According to DD-PBE0 on HSE06 geometries, Ba on Hf's site next to a vacancy of O in monoclinic HfO2 in P21/c (charge -3, spin 1/2, on the O site with 3 Hf at a mean 2.08 Å, about C1 symmetry, nucleus: Ba with 7 O at 2.39 to 3.08 Å, part of the defect, 3.39 Å from the atom with the most spin) (remark: the isotropic part lacks core polarization) has an isotropic ¹³⁷Ba hyperfine coupling a of -2.56 MHz and an anisotropic ¹³⁷Ba hyperfine parameter b (A∥ = a + 2b) of 8.01 MHz.